First-principles data

An In atom (bonded to 5 O at 2.05 to 2.19 Å) in low-density a-InGaZnO$_{4}$ model with ρ = 5.24 g·cm⁻³ (quenched sample no. 4, free of defects) was studied in DFT-r2SCAN (remark: such values missed their lab check, which had only other elements; a learned potential made the glass), where its C_Q(¹¹⁵In) equals 167 MHz and its quadrupole asymmetry parameter η equals 0.88.